| Compound | Space group | Method | Result |
|---|---|---|---|
| Y3MgCuAu2In2 | Amm2, No. 38 | r²SCAN | EFG asymmetry (Mg) 0.30 |
| Ti2Pt3Zn | C2/m | r²SCAN | EFG asymmetry (Zn) 0.18 |